{"formula": "orthorhombic zirconium titanium tantalum germanide Zr3TiTa2Ge4", "sg": "Amm2, orthorhombic", "xc": "AM05", "remark": "doubtful: it includes the strain energy of another functional's geometry", "energy of mixing from Ti2TaGe2 and Zr2TaGe2 in the P4/mbm structure [meV/atom]": 16.21}